Within SevenNet-0 (machine-learned potential), TaSi (Pnma) (+0.5% uniaxial strain along [001]) is found to have an elastic strain energy of 0.214 meV/atom and a σ (uniaxial, tension positive) of 0.887 GPa. Within r²SCAN, Li<sub>4</sub>HF<sub>3</sub> (Pm-3m, No. 221) (+1.5% [110]/[001] shear strain) is found to have an elastic strain energy of 0.352 meV/atom and a τ of 0.941 GPa. ordered Ge<sub>0.125</sub>Si<sub>0.875</sub> (I-42m, No. 121) (+3% (001) biaxial strain) was studied in PET-MAD-S 1.6 (machine-learned potential), where its elastic strain energy equals 15.93 meV/atom and its direction-averaged in-plane stress σ<sub>ip</sub> (positive for tension) equals 4.048 GPa. Within PET-OMat-S (machine-learned potential), ordered Rb<sub>0.5</sub>Li<sub>0.5</sub>Cl (P4/nmm, No. 129) (under uniaxial strain of +1.6% in the [001] direction) is found to have an elastic strain energy of 0.698 meV/atom and a σ (uniaxial, tension positive) of 0.491 GPa. Within r²SCAN, K<sub>2</sub>CaH<sub>3</sub>F (Immm, No. 71) (+1% (001) biaxial strain) is found to have an elastic strain energy of 0.835 meV/atom and a direction-averaged in-plane stress σ<sub>ip</sub> (positive for tension) of 0.677 GPa. Within r²SCAN, cristobalite-type PNO (I2<sub>1</sub>2<sub>1</sub>2<sub>1</sub>, No. 24) (under biaxial strain of +2% in the (010) plane, other dimensions fixed) is found to have an elastic strain energy of 5.244 meV/atom and a direction-averaged in-plane stress σ<sub>ip</sub> (positive for tension) of 3.909 GPa. Within SOGGA, KRbIn2As2O (Cm) (under +0.75% shear between [010] and [100]) is found to have an elastic strain energy of 0.088 meV/atom and a τ of 0.146 GPa. Within GGA-PBEsol, ZnGa<sub>4</sub>P<sub>4</sub>S (R3m, No. 160) (+1% (11-20) biaxial strain) is found to have an elastic strain energy of 2.183 meV/atom and a direction-averaged in-plane stress σ<sub>ip</sub> (positive for tension) of 1.732 GPa. Within optPBE-vdW, LiSc2TaO6 (R3) (+0.75% biaxial strain in the (0001) plane) is found to have an elastic strain energy of 1.083 meV/atom and a direction-averaged in-plane stress σ<sub>ip</sub> (positive for tension) of 2.245 GPa. Within GFN1-xTB (tight binding), ordered Sn<sub>0.25</sub>Si<sub>0.75</sub> (P-4m2, No. 115) (+3% [100] uniaxial strain, lateral dimensions fixed) is found to have an elastic strain energy of 8.012 meV/atom and a σ (uniaxial, tension positive) of 3.546 GPa. Ga<sub>2</sub>SiSe (I-42d, No. 122) (+1% (100) biaxial strain) was studied in LDA, where its elastic strain energy equals 1.250 meV/atom and its direction-averaged in-plane stress σ<sub>ip</sub> (positive for tension) equals 0.927 GPa. ordered Cs<sub>0.5</sub>K<sub>0.5</sub>MgSb<sub>0.25</sub>As<sub>0.75</sub> (I4mm, No. 107) (-1.5% (001) biaxial strain) was studied in optB88-vdW, where its elastic strain energy equals 2.312 meV/atom and its direction-averaged in-plane stress σ<sub>ip</sub> (positive for tension) equals -0.812 GPa.